Computed values

Task: estimate the ωB97X-D3(BJ) result for the reactant complex of the gas-phase protolysis Sc(MeCp)3 + N2H4 → Sc(NH2NH)(MeCp)2 + MeCpH (singlet; MeCpH: 1-methylcyclopentadiene).
Answer: r_Sc–C (bond cleaved in the reaction) 2.43 Å, Sc-C Mayer bond order (bond broken by the reaction) 0.79, r_H–N (bond cleaved in the reaction) 1.03 Å, H-N Mayer bond order (bond broken by the reaction) 0.89, Sc–N separation for the bond created by the reaction 2.31 Å and Mayer bond order for the scandium–nitrogen bond established in the course of the reaction 0.56

Task: estimate the r2SCAN on HSE06 geometries result for the Ca_Y–N_O pair in cubic yttrium sesquioxide (Ia-3, #206) (charge -1, spin 1/2, on the Y site with 6 O at a mean 2.28 Å, about C1 symmetry, nucleus: O with 3 Y at 2.21 to 2.27 Å and 1 Ca at 2.38 Å, 3.05 Å from the atom with the most spin).
Answer: electric quadrupole interaction constant eQV_zz/h of O-17 -1.26 MHz and atomic spin population (Voronoi partitioning) 0.018 electrons

Task: estimate the HSE06 ΔSCF on r2SCAN+rVV10 geometries result for a W atom (in Cl4W; bonded to 4 Cl, and to O of the surface) of the adsorbed product of the step O-H* + WCl5 → O-WCl4* + HCl on hydroxylated (0001) surface of α-Al2O3 with a bridging OH density of 15.3 nm⁻² (surface coverage 0.73 nm⁻²) (remark: its lab check passed, but had no case like this; its calibration, in a metal, may not carry over; the product may have lower forms; less sure, as electrons probably drifted into a level that the hole pulls down; about the mean of a spin-split line; less sure for a transition metal in a compound).
Answer: binding energy Eb of the tungsten 4f7/2 level with respect to the vacuum level of the surface without adsorbates (calibrated to one measured line) 39.46 eV

Q: What does transition-state theory with Eckart tunneling on r2SCAN-D4//ωB97X-D3(BJ) give for the gas-phase addition Nb((CH3)3CN)(N(CH3)2)3 + N2H4 → Nb((CH3)3CNH)(N(CH3)2)3(NH2NH) (remark: not checked against measurements; may be far slower at low pressure)?
A: The log₁₀ of the second-order rate constant (cm³ molecule⁻¹ s⁻¹) in the infinite-pressure limit at 100 °C is -22.0, the log₁₀ of the second-order rate constant (cm³ molecule⁻¹ s⁻¹) in the infinite-pressure limit at 200 °C is -20.6, the log₁₀ of the second-order rate constant (cm³ molecule⁻¹ s⁻¹) in the infinite-pressure limit at 300 °C is -19.6 and the log₁₀ of the second-order rate constant (cm³ molecule⁻¹ s⁻¹) in the infinite-pressure limit at 400 °C is -18.8.

Q: What does HSE06 give for Gd on Ge's site in alpha-quartz GeO2 (P3121)?
A: The nearest-neighbour Gd–O distance, charge state +3 is 2.00 Å, the displacement of Gd from the lattice site in charge state +3 is 2.11 Å, the nearest-neighbour Gd–O distance, charge state +2 is 2.07 Å, the displacement of Gd from the lattice site in charge state +2 is 1.27 Å, the nearest-neighbour Gd–O distance, charge state +1 is 2.08 Å and the displacement of Gd from the lattice site in charge state +1 is 1.48 Å.

Q: What does optB86b-vdW give for a bilayer of GaSe-type GaInSe2 (Se-Ga-In-Se from the bottom) in AbbA CbbC stacking (sites lettered from the bottom, anions in capitals) (remark: not checked against measurements)?
A: The electrostatic potential jump from the vacuum below to the vacuum above is -411.3 mV, the interlayer shear mode (SM) frequency for rigid layers is 13.7 cm^-1 and the rigid-layer breathing mode frequency is 22.7 cm^-1.

Task: estimate the r2SCAN on HSE06 geometries result for the Al_Ti–Mg_Ti pair in rutile (titanium(IV) oxide) (0 charge state, S = 1/2, symmetry close to C1) (remark: a lower, rearranged state exists).
Answer: summed spin population Σρ(Al) -0.01 electrons, summed spin population Σρ(Mg) 0.01 electrons, summed spin population Σρ(O) 1.02 electrons and summed spin population Σρ(Ti) -0.03 electrons

Task: estimate the PBEsol result for S_Ta at the 1/2⟨111⟩ screw dislocation in Ta (elemental tantalum) (Im-3m, #229) (slip vector 1/2⟨111⟩, line sense along ⟨111⟩, one defect per 8.5 Å of dislocation length) (remark: the same calculation in r2SCAN missed its lab check).
Answer: dislocation binding energy Eb (Eb > 0 means attraction) 0.99 eV

Q: What does r2SCAN-D4/SMD//B3LYP-D4 give for In-N bond breaking by HF(aq) plus H3O⁺(aq) in InN modeled as an In(OH)2(H2O)-NHIn(OH)2(H2O) cluster (via initial addition of the incoming ligand to the metal, 1 M etchant as a preformed complex, 3 added explicit waters) (remark: this method missed its lab check; the change with temperature is unreliable; the metal has fewer neighbors than in many solids, so may react far more easily than its film; the metal may hold too few waters; ωB97M-V's barriers on metals are below measured ones; forms with a further bridge, which can be much lower, were left out)?
A: The log10 k (Eyring, per bond, k in s⁻¹, 80 °C, 1 M preassociated etchant) is 1.7.

Task: estimate the r2SCAN result for an O atom (bonded to 3 In and 1 Zn; 2.82 Å from the defect) at interstitial H (charge -1; as a hydroxyl; nearest metals Zn at 2.6 Å, In at 2.7 Å, Ga at 2.8 Å, In at 2.9 Å and In at 2.9 Å) in amorphous mixed oxide of indium, gallium and zinc in the atomic proportions 5:1:6 (remark: such values missed their lab check; a learned potential made the glass; it may ionize in a larger cell; metals trap two of the electrons, and in HSE06 such forms are almost never as stable as charge +1).
Answer: ¹⁷O QCC (C_Q) 1.46 MHz and asymmetry ηQ of the quadrupole coupling tensor 0.78

Q: What does HSE06 give for an As vacancy with added F near the Al2O3/Ga-terminated GaAs(001) interface (depth 1.7 Å in GaAs from interface 1, upper cation-terminated GaAs(001)/Al2O3 interface) (remark: one site in one model; the defect moves or rebonds away from this site; includes a wider rearrangement of the stack; a lower state of another sort isn't counted; its depth differs with its charge; not checked against measurements)?
A: The energy of reaction for passivation, with the atomic chemical potential fixed by F2 molecules and EF at the centre of the GaAs band gap (negative if energy is released) is -4.21 eV and the passivation reaction energy (negative if exothermic) from HF, releasing 1/2 H2, Fermi level at mid-gap of GaAs is -1.30 eV.

Q: What does DD-PBE0 on HSE06 geometries give for the Al_B–Si_B pair in hexagonal boron nitride (at the measured lattice, charge 0, spin 1/2, about C1 symmetry, nucleus: Si with 3 N at 1.68 to 1.71 Å, part of the defect and with the most spin) (remark: the isotropic part lacks core polarization)?
A: The isotropic HFCC of ²⁹Si is -771 MHz and the anisotropic ²⁹Si hyperfine constant b (A∥ = a + 2b) is -59.9 MHz.